First-principles data

Compound	Symmetry	System	Functional	Remark	Result
VCu$_{3}$	P6$_{3}$/mmc, #194	same cell size and shape as VPd$_{3}$	DFT-r2SCAN	-	average distance from each atom to its closest neighbor 2.672 angstrom; avg. NN distance at the Cu site (12 neighbors) 2.730 angstrom
TaPtS$_{4}$	P2/m, #10	same cell size and shape as VPtS$_{4}$	r2SCAN+rVV10	-	average distance from each atom to its closest neighbor 2.413 angstrom; avg. NN distance at the Ta site (6 neighbors) 2.448 angstrom
LuTe	P$\bar{6}$m2, #187	same cell size and shape as HfTe	DFT-r2SCAN	-	average distance from each atom to its closest neighbor 2.897 angstrom; avg. NN distance at the Lu site (6 neighbors) 2.897 angstrom
U3O8	Cmmm	+2.25% biaxial strain in the (010) plane, other dimensions held	DFT-PBEsol	-	average distance from each atom to its closest neighbor 2.113 angstrom; smallest first-neighbour distance of uranium 2.096 angstrom; first-shell U bond distance (max.) 2.350 angstrom
TiRuRhTl	F-43m	on the lattice of TiRuRhAl	DFT-r2SCAN	-	average distance from each atom to its closest neighbor 2.621 angstrom; avg. NN distance at the Tl site (8 neighbors) 2.621 angstrom
CrMnAs$_{2}$	Pmn2$_{1}$, #31	(100) plane strained biaxially by +1%, remaining dimensions unchanged	DFT-PBEsol	-	average distance from each atom to its closest neighbor 2.373 angstrom; smallest first-neighbour distance of chromium 2.372 angstrom; first-shell Cr bond distance (max.) 2.901 angstrom
SnPt$_{2}$S$_{4}$Se$_{2}$	P3m1, #156	(0001) plane strained biaxially by +1.5%, remaining dimensions unchanged	HSE06+D3	-	average distance from each atom to its closest neighbor 2.481 angstrom; smallest first-neighbour distance of tin 2.567 angstrom; first-shell Sn bond distance (max.) 2.661 angstrom
Ti$_{2}$NbVO$_{8}$F$_{2}$	Cm, #8	same cell size and shape as Zr$_{2}$NbVO$_{8}$F$_{2}$	DFT-HSE06	-	average distance from each atom to its closest neighbor 1.786 angstrom; avg. NN distance at the Ti site (8 neighbors) 2.428 angstrom
CaIrAl$_{4}$Si$_{2}$	P4/mmm, #123	shear strain of +3.6% between the [100] and [001] directions	DFT-r2SCAN	-	average distance from each atom to its closest neighbor 2.540 angstrom; smallest first-neighbour distance of calcium 3.118 angstrom; first-shell Ca bond distance (max.) 3.551 angstrom
Fe$_{4}$IrAl$_{5}$	P4/mmm, #123	(001) plane strained biaxially by +1.6%, remaining dimensions unchanged	DFT-PBEsol	-	average distance from each atom to its closest neighbor 2.506 angstrom; smallest first-neighbour distance of aluminum 2.495 angstrom; first-shell Al bond distance (max.) 3.139 angstrom
La2HfRh4Ge3	P-4m2	+2% biaxial strain in the (100) plane, other dimensions held	DFT-r2SCAN	-	average distance from each atom to its closest neighbor 2.701 angstrom; smallest first-neighbour distance of hafnium 2.645 angstrom; first-shell Hf bond distance (max.) 2.668 angstrom
Mn$_{2}$B	Fddd, #70	shear strain of +1.2% between the [001] and [100] directions	DFT-r2SCAN	-	average distance from each atom to its closest neighbor 2.102 angstrom; smallest first-neighbour distance of manganese 2.123 angstrom; first-shell Mn bond distance (max.) 2.677 angstrom
Au3Cu2	P-3m1	+3.6% uniaxial strain along [11-20], other dimensions held	DFT-r2SCAN	-	average distance from each atom to its closest neighbor 2.606 angstrom; smallest first-neighbour distance of gold 2.602 angstrom; first-shell Au bond distance (max.) 3.125 angstrom
HfRh$_{4}$In$_{2}$Si	P4/mmm, #123	(001) plane strained biaxially by +2%, remaining dimensions unchanged	DFT-r2SCAN	-	average distance from each atom to its closest neighbor 2.731 angstrom; smallest first-neighbour distance of hafnium 2.858 angstrom; first-shell Hf bond distance (max.) 3.085 angstrom
Mo$_{5}$CrN$_{6}$	C2/m, #12	same cell size and shape as Hf$_{5}$CrN$_{6}$	DFT-r2SCAN	doubtful	average distance from each atom to its closest neighbor 2.154 angstrom; avg. NN distance at the Mo site (6 neighbors) 2.266 angstrom
stannite-type Cu$_{2}$ZnSnSe$_{4}$	-	shear strain of +4.5% between the [110] and [001] directions	DFT-r2SCAN	-	average distance from each atom to its closest neighbor 2.433 angstrom; smallest first-neighbour distance of selenium 2.403 angstrom; first-shell Se bond distance (max.) 2.602 angstrom